compound & system & method & remark & result \\
\hline
a rearranged form of α-cristobalite SiO2(101) with NH2, after replacing 0.6 NH2 per nm² by Cl & 1.63 nm² cell & r2SCAN+rVV10 & the surface is metastable, as it has a lower form & mean Bader charge before the modification (surface Si bonded to 1 Cl of the added atoms) 3.33 e; mean Bader charge after the modification (surface Si bonded to 1 Cl of the added atoms) 3.30 e; mean length of the intact back bonds to O before the modification (surface Si bonded to 1 Cl of the added atoms) 1.623 Å; mean length of the intact back bonds to O after the modification (surface Si bonded to 1 Cl of the added atoms) 1.608 Å \\
HBr-dosed m-HfO$_2$(-111), initially clean, at an uptake of 5.3 HBr nm⁻² & 1.31 nm² cell & r2SCAN+rVV10 & a rebuilt layer, which a real surface needn't reach & mean Bader charge before the modification (surface O bonded to 1 H of the added atoms) -1.31 e; mean Bader charge after the modification (surface O bonded to 1 H of the added atoms) -1.33 e; mean length of the intact back bonds to Hf before the modification (surface O bonded to 1 H of the added atoms) 2.080 Å; mean length of the intact back bonds to Hf after the modification (surface O bonded to 1 H of the added atoms) 2.211 Å \\
initially bare Al(100), after adsorbing 3.1 H per nm² & 1.27 nm² cell & r2SCAN+rVV10 & - & mean Bader charge before the modification (surface Al bonded to 1 H of the added atoms) 0.00 e; mean Bader charge after the modification (surface Al bonded to 1 H of the added atoms) 0.48 e; mean length of the intact back bonds to Al before the modification (surface Al bonded to 1 H of the added atoms) 2.839 Å; mean length of the intact back bonds to Al after the modification (surface Al bonded to 1 H of the added atoms) 2.841 Å \\
initially bare amorphous InGaZnO$_4$ surface at an adsorbed HBr coverage of 3.4 nm⁻² & 1.16 nm² cell & r2SCAN+rVV10 & a rebuilt layer, which a real surface needn't reach; one patch of a glass that a learned potential made & mean Bader charge before the modification (surface Zn bonded to 1 Br of the added atoms) 1.28 e; mean Bader charge after the modification (surface Zn bonded to 1 Br of the added atoms) 1.24 e; mean length of the intact back bonds to O before the modification (surface Zn bonded to 1 Br of the added atoms) 1.917 Å; mean length of the intact back bonds to O after the modification (surface Zn bonded to 1 Br of the added atoms) 1.951 Å \\
silicon (110) surface, fully hydrogen-terminated with one H per top Si atom, after adsorbing 4.8 HF per nm² & 1.25 nm² cell & r2SCAN+rVV10 & a rebuilt layer, which a real surface needn't reach & mean Bader charge before the modification (lifted surface Si bonded to 3 F of the added atoms) 0.67 e; mean Bader charge after the modification (lifted surface Si bonded to 3 F of the added atoms) 2.13 e; mean length of the intact back bonds to Si before the modification (lifted surface Si bonded to 3 F of the added atoms) 2.344 Å; mean length of the intact back bonds to Si after the modification (lifted surface Si bonded to 3 F of the added atoms) 2.330 Å \\
Ru(0001) surface carrying 23.8 adsorbed fluorine atoms per nm², with no termination before adsorption & 0.76 nm² cell & r2SCAN+rVV10 & a rebuilt layer, which a real surface needn't reach & mean Bader charge before the modification (lifted surface Ru bonded to 6 F of the added atoms) -0.06 e; mean Bader charge after the modification (lifted surface Ru bonded to 6 F of the added atoms) 2.27 e \\
initially bare Si0.5Ge0.5(100), with buckled dimers (p(2×2)), after adsorbing 3.3 HCl per nm² & 1.23 nm² cell & r2SCAN+rVV10 & one random arrangement of the alloy & mean Bader charge before the modification (surface Ge bonded to 1 H of the added atoms) 0.03 e; mean Bader charge after the modification (surface Ge bonded to 1 H of the added atoms) 0.18 e; mean length of the intact back bonds to Ge, Si before the modification (surface Ge bonded to 1 H of the added atoms) 2.488 Å; mean length of the intact back bonds to Ge, Si after the modification (surface Ge bonded to 1 H of the added atoms) 2.433 Å \\
clean NiAl(110) surface after uptake of 4.3 O atoms/nm² & 0.92 nm² cell & r2SCAN+rVV10 & - & mean Bader charge before the modification (surface Ni bonded to 1 O of the added atoms) -1.81 e; mean Bader charge after the modification (surface Ni bonded to 1 O of the added atoms) -1.15 e; mean length of the intact back bonds to Al before the modification (surface Ni bonded to 1 O of the added atoms) 2.448 Å; mean length of the intact back bonds to Al after the modification (surface Ni bonded to 1 O of the added atoms) 2.503 Å \\
initially bare wurtzite ZnO(10-10), after adsorbing 8.9 HF per nm² & 1.34 nm² cell & r2SCAN+rVV10 & a rebuilt layer, which a real surface needn't reach & mean Bader charge before the modification (lifted surface Zn bonded to 3 F of the added atoms) 1.24 e; mean Bader charge after the modification (lifted surface Zn bonded to 3 F of the added atoms) 1.43 e \\
pristine AlN(10-10) after adsorption of 9.7 HF/nm² & 0.93 nm² cell & r2SCAN+rVV10 & a rebuilt layer, which a real surface needn't reach & mean Bader charge before the modification (surface N bonded to 1 H of the added atoms) -2.44 e; mean Bader charge after the modification (surface N bonded to 1 H of the added atoms) -2.09 e; mean length of the intact back bonds to Al before the modification (surface N bonded to 1 H of the added atoms) 1.822 Å; mean length of the intact back bonds to Al after the modification (surface N bonded to 1 H of the added atoms) 1.879 Å \\
F-terminated MgO(111) (initial bridging fluorine coverage 13.1 nm⁻²) with 3.3 O per nm² exchanged for 2 F each & 0.92 nm² cell & r2SCAN+rVV10 & a rebuilt layer, which a real surface needn't reach & mean Bader charge before the modification (lifted surface Mg bonded to 2 F of the added atoms) 1.76 e; mean Bader charge after the modification (lifted surface Mg bonded to 2 F of the added atoms) 1.80 e; mean length of the intact back bonds to F before the modification (lifted surface Mg bonded to 2 F of the added atoms) 1.964 Å; mean length of the intact back bonds to F after the modification (lifted surface Mg bonded to 2 F of the added atoms) 1.995 Å \\
Cu(110) surface carrying 8.4 adsorbed fluorine atoms per nm², with no termination before adsorption & 0.72 nm² cell & r2SCAN+rVV10 & - & mean Bader charge before the modification (surface Cu bonded to 1 F of the added atoms) -0.01 e; mean Bader charge after the modification (surface Cu bonded to 1 F of the added atoms) 0.27 e; mean length of the intact back bonds to Cu before the modification (surface Cu bonded to 1 F of the added atoms) 2.490 Å; mean length of the intact back bonds to Cu after the modification (surface Cu bonded to 1 F of the added atoms) 2.506 Å \\
clean InP(110) surface after uptake of 10.9 Cl atoms/nm² & 1.47 nm² cell & r2SCAN+rVV10 & a rebuilt layer, which a real surface needn't reach & mean Bader charge before the modification (lifted surface In bonded to 2 Cl of the added atoms) 0.87 e; mean Bader charge after the modification (lifted surface In bonded to 2 Cl of the added atoms) 0.80 e \\
originally bare (0001) face of alpha-Al$_2$O$_3$ after uptake of 10.2 HBr molecules per square nanometer & 1.37 nm² cell & r2SCAN+rVV10 & a rebuilt layer, which a real surface needn't reach & mean Bader charge before the modification (surface O bonded to 1 H of the added atoms) -1.71 e; mean Bader charge after the modification (surface O bonded to 1 H of the added atoms) -1.55 e; mean length of the intact back bonds to Al before the modification (surface O bonded to 1 H of the added atoms) 1.843 Å; mean length of the intact back bonds to Al after the modification (surface O bonded to 1 H of the added atoms) 1.932 Å \\
GaN(0001) with 75% of the surface Ga atoms terminated by NH$_2$ and 25% by NH$_3$, after replacement of 2.9 NH$_2$/nm² with F & 1.05 nm² cell & r2SCAN+rVV10 & the polar slab has an unscreened field & mean Bader charge before the modification (surface Ga bonded to 1 F of the added atoms) 1.68 e; mean Bader charge after the modification (surface Ga bonded to 1 F of the added atoms) 1.77 e; mean length of the intact back bonds to N before the modification (surface Ga bonded to 1 F of the added atoms) 1.949 Å; mean length of the intact back bonds to N after the modification (surface Ga bonded to 1 F of the added atoms) 1.925 Å \\
4H-SiC(0001), with one H on each top Si atom, after adsorbing 1.0 HCl per nm² & 0.98 nm² cell & r2SCAN+rVV10 & a rebuilt layer, which a real surface needn't reach; on the hexagonally stacked one of this polytype's two terraces & mean Bader charge before the modification (surface Si bonded to 1 Cl of the added atoms) 2.87 e; mean Bader charge after the modification (surface Si bonded to 1 Cl of the added atoms) 2.92 e; mean length of the intact back bonds to C before the modification (surface Si bonded to 1 Cl of the added atoms) 1.879 Å; mean length of the intact back bonds to C after the modification (surface Si bonded to 1 Cl of the added atoms) 1.867 Å \\
clean RuAl(110) surface after uptake of 1.0 Br atoms/nm² & 1.00 nm² cell & r2SCAN+rVV10 & r2SCAN+rVV10's magnetism here may be an artefact & mean Bader charge before the modification (surface Ru bonded to 1 Br of the added atoms) -1.83 e; mean Bader charge after the modification (surface Ru bonded to 1 Br of the added atoms) -1.59 e; mean length of the intact back bonds to Al before the modification (surface Ru bonded to 1 Br of the added atoms) 2.577 Å; mean length of the intact back bonds to Al after the modification (surface Ru bonded to 1 Br of the added atoms) 2.609 Å \\
initially bare Pt(110), after adsorbing 9.2 Cl per nm² & 0.87 nm² cell & r2SCAN+rVV10 & its electronic state is in doubt; r2SCAN+rVV10's magnetism here may be an artefact & mean Bader charge before the modification (surface Pt bonded to 1 Cl of the added atoms) -0.03 e; mean Bader charge after the modification (surface Pt bonded to 1 Cl of the added atoms) 0.21 e; mean length of the intact back bonds to Pt before the modification (surface Pt bonded to 1 Cl of the added atoms) 2.706 Å; mean length of the intact back bonds to Pt after the modification (surface Pt bonded to 1 Cl of the added atoms) 2.743 Å \\
surface obtained by adsorbing 7.8 HBr per nm² on the bare (101) face of anatase TiO$_2$ & 1.16 nm² cell & r2SCAN+rVV10 & a rebuilt layer, which a real surface needn't reach & mean Bader charge before the modification (surface O bonded to 1 H of the added atoms) -1.04 e; mean Bader charge after the modification (surface O bonded to 1 H of the added atoms) -1.24 e; mean length of the intact back bonds to Ti before the modification (surface O bonded to 1 H of the added atoms) 1.829 Å; mean length of the intact back bonds to Ti after the modification (surface O bonded to 1 H of the added atoms) 1.965 Å \\
initially bare CoSi2(111), ending in a Si-Co-Si trilayer, after adsorbing 24.6 H per nm² & 1.10 nm² cell & r2SCAN+rVV10 & a rebuilt layer, which a real surface needn't reach & mean Bader charge before the modification (lifted surface Si bonded to 3 H of the added atoms) 0.41 e; mean Bader charge after the modification (lifted surface Si bonded to 3 H of the added atoms) 2.32 e; mean length of the intact back bonds to Co before the modification (lifted surface Si bonded to 3 H of the added atoms) 2.260 Å; mean length of the intact back bonds to Co after the modification (lifted surface Si bonded to 3 H of the added atoms) 2.380 Å \\
rearranged form of amorphous Si3N4 with F and NH, after replacing 5.2 N per nm² by 3 F each & 1.16 nm² cell & r2SCAN+rVV10 & a rebuilt layer, which a real surface needn't reach; one patch of a glass that a learned potential made & mean Bader charge before the modification (lifted surface Si bonded to 2 F of the added atoms) 3.23 e; mean Bader charge after the modification (lifted surface Si bonded to 2 F of the added atoms) 3.34 e; mean length of the intact back bonds to N before the modification (lifted surface Si bonded to 2 F of the added atoms) 1.754 Å; mean length of the intact back bonds to N after the modification (lifted surface Si bonded to 2 F of the added atoms) 1.713 Å \\
clean TiN(100) surface after uptake of 8.4 H atoms/nm² & 0.71 nm² cell & r2SCAN+rVV10 & a rebuilt layer, which a real surface needn't reach & mean Bader charge before the modification (lifted surface N bonded to 3 H of the added atoms) -1.78 e; mean Bader charge after the modification (lifted surface N bonded to 3 H of the added atoms) -1.21 e; mean length of the intact back bonds to Ti before the modification (lifted surface N bonded to 3 H of the added atoms) 2.115 Å; mean length of the intact back bonds to Ti after the modification (lifted surface N bonded to 3 H of the added atoms) 2.208 Å \\
hydroxylated rutile SnO2(110), with 4.7 terminal OH and 4.7 bridging OH per nm², after adsorbing 4.7 HCl per nm² & 1.29 nm² cell & r2SCAN+rVV10 & sensitive to the slab's thickness & mean Bader charge before the modification (lifted surface O bonded to 1 H of the added atoms) -1.24 e; mean Bader charge after the modification (lifted surface O bonded to 1 H of the added atoms) -1.19 e \\
initially bare Mo(110), after adsorbing 28.6 F per nm² & 0.84 nm² cell & r2SCAN+rVV10 & a rebuilt layer, which a real surface needn't reach & mean Bader charge before the modification (lifted surface Mo bonded to 4 F of the added atoms) -0.07 e; mean Bader charge after the modification (lifted surface Mo bonded to 4 F of the added atoms) 1.90 e; mean length of the intact back bonds to Mo before the modification (lifted surface Mo bonded to 4 F of the added atoms) 2.723 Å; mean length of the intact back bonds to Mo after the modification (lifted surface Mo bonded to 4 F of the added atoms) 2.213 Å \\
monolayer MoS$_2$ with 8.6 × 10¹⁴ cm⁻² of its sulfur atoms replaced by chlorine & 1.40 nm² cell & r2SCAN+rVV10 & a rebuilt layer, which a real surface needn't reach & mean Bader charge before the modification (surface Mo bonded to 2 Cl of the added atoms) 1.33 e; mean Bader charge after the modification (surface Mo bonded to 2 Cl of the added atoms) 1.29 e; mean length of the intact back bonds to S before the modification (surface Mo bonded to 2 Cl of the added atoms) 2.403 Å; mean length of the intact back bonds to S after the modification (surface Mo bonded to 2 Cl of the added atoms) 2.417 Å \\